Simulation summary

transition-state theory on r²SCAN+rVV10 (no better than guessing on published processes) gives the initial uptake of bis(cyclopentadienyl)ruthenium with no inhibitor on Ru(0001), with a quarter layer of O in hcp hollows (2×2) versus amorphous SiO2 with 4.1 OH per nm² (precursor at 10 Pa) (remark: this method missed its lab check on sticking probabilities; first steps on ideal surfaces, not a film's selectivity; one patch of a glass that a learned potential made; the slab has a lower form; this approach missed its lab check on selectivity; uptake on O-covered Ru may be too high) a log10 of the uptake rate on O-covered Ru over that on SiO2 (150 °C) of 18.2, a log10 of the uptake rate on O-covered Ru over that on SiO2 (250 °C) of 14.6 and a log10 of the uptake rate on O-covered Ru over that on SiO2 (350 °C) of 12.2.